GGA-PBE gives TlSbPF [R3m] a lattice constant a of 3.834 Å and a lattice constant c of 24.35 Å.
GGA-PBEsol gives Ga substituting for Zn (site 2 of 5) in trigonal magnesium zinc oxide (MgZn$_5$O$_6$) [P3m1, No. 156] (1 in every 15 substituted) a lattice constant a of 3.247 Å, a lattice constant c of 15.62 Å, a mean distance from the doped site to its 4 nearest neighbours of 1.887 Å and a change in volume per atom of 0.687 %.
GGA-PBEsol predicts that monoclinic ordered InAs$_{0.6}$Sb$_{0.4}$ [Cm, No. 8] has a lattice constant a of 14.66 Å, a lattice constant b of 4.439 Å, a lattice constant c of 10.84 Å, a density of 5.653 g/cm³, a mean distance to the nearest neighbour of 2.672 Å and a β of the conventional cell of 119.7 °.
GGA-PBEsol gives trigonal ordered ZnS$_{0.5}$Se$_{0.5}$ [P3m1, No. 156] (ε$_{biaxial}$ = +3%, strain plane (0001)) a lattice constant a of 3.997 Å and a lattice constant c of 6.249 Å.
GGA-PBE gives 2H-Si$_{0.5}$Ge$_{0.5}$ a lattice constant a of 3.953 Å and a lattice constant c of 6.527 Å.
rev-vdW-DF2 gives PbNiI4 [C2/m] a lattice constant a of 13.42 Å, a lattice constant b of 4.145 Å, a lattice constant c of 7.761 Å, a density of 6.090 g/cm³, a mean distance to the nearest neighbour of 2.862 Å and a β of the conventional cell of 102.3 °.
GGA-PBEsol gives a (001) film of Nb (about 10 Å thick) a lattice constant a of 3.271 Å, a mean distance to the nearest neighbour of 2.761 Å and a height between the outermost atoms of 7.861 Å.
GGA-PBE predicts that I substituting for Te (next to 3 Cd and 1 Zn) in rhombohedral ordered Cd$_{0.5}$Zn$_{0.5}$Te [R3m, No. 160] (1 in every 14 substituted) has a lattice constant a of 4.544 Å, a lattice constant c of 22.50 Å, a mean distance from the doped site to its 4 nearest neighbours of 3.033 Å and a change in volume per atom of 2.163 %.
r²SCAN predicts that C substituting for N (next to 2 Ta and 4 V) in orthorhombic tantalum niobium vanadium nitride (TaNbVN$_3$) [Amm2, No. 38] (16.7% C substitution) has a lattice constant a of 2.811 Å, a lattice constant b of 2.905 Å, a lattice constant c of 15.02 Å, a mean distance from the doped site to its 6 nearest neighbours of 2.167 Å and a change in volume per atom of 0.798 %.
GGA-PBEsol gives Ge substituting for N (site 1 of 2) in β-Si$_3$N$_4$ (1 in every 16 substituted) a lattice constant a of 7.892 Å, a lattice constant c of 2.911 Å, a mean distance from the doped site to its 3 nearest neighbours of 2.183 Å and a change in volume per atom of 6.186 %.
GGA-PBEsol predicts that Cr2AlAs [P21] has a lattice constant a of 4.657 Å, a lattice constant b of 4.715 Å, a lattice constant c of 4.751 Å, a density of 6.559 g/cm³, a mean distance to the nearest neighbour of 2.374 Å and a β of the conventional cell of 92.06 °.
GGA-PBE predicts that Cl substituting for S (site 1 of 4) in trigonal Cd$_3$Zn$_3$S$_4$Se$_2$ [P3m1, No. 156] (1 in every 12 substituted) has a lattice constant a of 4.097 Å, a lattice constant c of 20.36 Å, a mean distance from the doped site to its 4 nearest neighbours of 2.737 Å and a change in volume per atom of 1.897 %.
GGA-PBEsol predicts that rutile-type ZrO2 [P42/mnm] has a lattice constant a of 4.854 Å and a lattice constant c of 3.243 Å.
GGA-PBEsol predicts that 3C-SiC [F-43m, No. 216] has a lattice constant a of 4.356 Å, a density of 3.222 g/cm³, a mean distance to the nearest neighbour of 1.886 Å and a mean distance from C to its 4 nearest neighbours of 1.886 Å. Experimentally, it has a = 4.35 Å (fcc) and a density of 3.22 g/cm³ (β, face-centered cubic, X-ray density).
GGA-PBE gives Zn substituting for Li in ferroelectric LiTaO$_3$ [R3c, No. 161] (1 in every 8 substituted) a lattice constant a of 5.214 Å, a lattice constant c of 13.96 Å, a mean distance from the doped site to its 6 nearest neighbours of 2.206 Å and a change in volume per atom of 1.039 %.
GGA-PBEsol gives Pt substituting for Ir in LiIr [P-6m2] (1 in 18) a lattice constant a of 2.641 Å, a lattice constant c of 4.355 Å, a mean distance from the doped site to its 12 nearest neighbours of 2.657 Å and a change in volume per atom of 0.092 %.
GGA-PBEsol predicts that Sb substituting for Pb in orthorhombic lithium lead hafnium selenide (Li$_2$PbHfSe$_4$) [Pmm2, No. 25] (1 in every 4 substituted) has a lattice constant a of 3.880 Å, a lattice constant b of 5.443 Å, a lattice constant c of 8.511 Å, a mean distance from the doped site to its 4 nearest neighbours of 2.720 Å and a change in volume per atom of -1.844 %.
r²SCAN predicts that Mg substituting for Zn in rhombohedral ZnGeN$_2$ [R-3m, No. 166] (1 in every 7 substituted) has a lattice constant a of 2.957 Å, a lattice constant c of 15.07 Å, a mean distance from the doped site to its 6 nearest neighbours of 2.213 Å and a change in volume per atom of -0.156 %.
GGA-PBE gives Bi substituting for Si (next to 5 Co, 2 Ru and 6 Si) in RuCo3Si4 [R3] (12.5% Bi) a lattice constant a of 6.590 Å, a lattice constant c of 8.010 Å, a mean distance from the doped site to its 13 nearest neighbours of 2.771 Å and a change in volume per atom of 8.244 %.
GGA-PBEsol gives Sn substituting for Al (next to 9 Al and 4 Rh) in tetragonal intermetallic RhCuAl$_6$ [P4/mmm, No. 123] (1 in every 24 substituted) a lattice constant a of 2.817 Å, a lattice constant c of 15.29 Å, a mean distance from the doped site to its 13 nearest neighbours of 2.871 Å and a change in volume per atom of 1.452 %.
GGA-PBEsol gives Nb substituting for Mo in tetragonal ordered W$_{0.5}$Mo$_{0.5}$O$_3$ [P4cc, No. 103] (1 in every 4 substituted) (remark: doubtful: the cells may differ in a second way, such as a distortion that only some of them made, so their differences needn't come from the stated change) a lattice constant a of 5.317 Å and a change in volume per atom of 4.611 %.
GGA-PBE predicts that As substituting for Si in Pt3PdSi2 [C222] (12.5% As) has a lattice constant a of 5.612 Å, a lattice constant b of 6.094 Å, a lattice constant c of 5.609 Å, a mean distance from the doped site to its 8 nearest neighbours of 2.558 Å and a change in volume per atom of 1.431 %.
rev-vdW-DF2 predicts that P substituting for Se (next to 3 Sc) in trigonal lead scandium selenide (Pb$_2$Sc$_2$Se$_5$) [P-3m1, No. 164] (1 in every 20 substituted) has a lattice constant a of 4.056 Å, a lattice constant c of 16.62 Å, a mean distance from the doped site to its 3 nearest neighbours of 2.566 Å and a change in volume per atom of -0.561 %.
GGA-PBEsol predicts that In substituting for Li (next to 4 Bi and 4 Li) in cubic Li$_3$Bi (4.17% In substitution) has a lattice constant a of 6.772 Å, a mean distance from the doped site to its 8 nearest neighbours of 3.031 Å and a change in volume per atom of 4.434 %.